First-principles data

formula	system	method	remark	net atomic charge on the attacked W (Bader) [e]	net Bader charge on the departing O [e]
amorphous phase of WO3	reaction W-O + HF → W-F + H-O of one molecule with one W-O bond, at one 1.94 Å bond picked as typical, with the attacked W bonded to 6 O, and the leaving O to 2 W at an angle of 121° to the bond, before the molecule comes	r2SCAN+rVV10	a learned potential made the glass; its cells are open ones, with large voids	3.04	-1.03